Q: What does RPA@r²SCAN give for CaPbF4 (space group P4/mmm)?
A: The ΔH_mix relative to CaF2 (Fm-3m) and PbF2 (Fm-3m) is 27.52 meV per atom.